DFT results

| Crystal | System | Method | Remark | Result |
|---|---|---|---|---|
| a free-standing (010) film of 2 cation layers cut from polar orthorhombic (Pca21) ZrO2 | polar axis c, bare | HSE06 on r2SCAN+rVV10 geometries | not checked against measurements; it may have no barrier to the lower form; only metastable; the k-mesh can miss a band edge | electron affinity averaged over both surfaces 3.00 eV |
| free-standing Hf$_{0.5}$Zr$_{0.5}$O$_2$ slab (parent phase: non-polar orthorhombic Pbcn, orientation: (111), cation layers: 5) | alternating Hf/Zr planes, NH replacing O at a coverage of 2 per 48 Å² per side, indexed to a 4.9 × 5.7 × 5.2 Å cell | r2SCAN+rVV10 | not checked against measurements; it may have no barrier to the lower form; sensitive to the arrangement of H; only metastable; the k-mesh can miss a band edge | electron affinity χ referenced to the bulk CBM on the side with the higher vacuum level 1.95 eV; electron affinity from the bulk CBM at the surface with the lower vacuum level 1.82 eV |
| substrate-free HfO$_2$ film 8 cation layers thick, cut parallel to the (112) plane of the tetragonal P42/nmc crystal | reference cell for hkl: 3.6 × 3.6 × 5.2 Å, adsorbate loading per face: 2 H$_2$O per 36 Å² | one-shot HSE06 on r2SCAN+rVV10 orbitals and geometries | not checked against measurements; it may have no barrier to the lower form; sensitive to the arrangement of H; only metastable; the k-mesh can miss a band edge | electron affinity from the bulk CBM, averaged over both surfaces 1.31 eV |